First-principles data

F12MnSb2 (P-1) by r2SCAN+rVV10 => computed electronic band gap 2.39 eV